DFT results

Crystal, Theory, Remark, Result
a-Ge₂₇Te₇₃ (at.%), r2SCAN+rVV10, a learned potential made the glass, harmonic lattice specific heat C_V at 500 K 0.219 J/g·K; harmonic lattice specific heat C_V at 600 K 0.219 J/g·K
a-Al₀.₅₅Si₀.₄₅O₁.₅₇N₀.₁, r2SCAN+rVV10, a learned potential made the glass, harmonic lattice specific heat C_V at 100 K 0.245 J/g·K; harmonic lattice specific heat C_V at 150 K 0.408 J/g·K; harmonic lattice specific heat C_V at 200 K 0.548 J/g·K; harmonic lattice specific heat C_V at 250 K 0.665 J/g·K; harmonic lattice specific heat C_V at 300 K 0.761 J/g·K; harmonic lattice specific heat C_V at 400 K 0.901 J/g·K
amorphous Ge47Se53, r2SCAN+rVV10, a learned potential made the glass, harmonic lattice specific heat C_V at 100 K 0.229 J/g·K; harmonic lattice specific heat C_V at 150 K 0.274 J/g·K; harmonic lattice specific heat C_V at 200 K 0.295 J/g·K; harmonic lattice specific heat C_V at 250 K 0.306 J/g·K; harmonic lattice specific heat C_V at 300 K 0.312 J/g·K; harmonic lattice specific heat C_V at 400 K 0.319 J/g·K
a-Ga₁₆Ge₁₈Te₆₆ (at.%), r2SCAN+rVV10, a learned potential made the glass, harmonic lattice specific heat C_V at 100 K 0.180 J/g·K; harmonic lattice specific heat C_V at 150 K 0.204 J/g·K; harmonic lattice specific heat C_V at 200 K 0.214 J/g·K; harmonic lattice specific heat C_V at 250 K 0.220 J/g·K; harmonic lattice specific heat C_V at 300 K 0.223 J/g·K; harmonic lattice specific heat C_V at 400 K 0.226 J/g·K